DFT results

[r²SCAN+rVV10] clean (0001) facet of Ru, reaction [C6H6N]* + Hf(MeCp)2Me2 → Me* + [C6H6N]Hf(MeCp)2Me* (Hf(MeCp)2Me2 = dimethylbis(methylcyclopentadienyl)hafnium) at a full inhibitor layer of aniline (bound by aniline → C6H6N* + ½ H2; 1.9 per nm²), 1.57 nm² supercell (remark: an unconfirmed saddle): q_B(reacting Ru, TS) from Bader charge analysis = 0.09 e, q_B(reacting N, TS) from Bader charge analysis = -1.17 e, q_B(reacting Hf, TS) from Bader charge analysis = 2.17 e, q_B(reacting C, TS) from Bader charge analysis = -0.49 e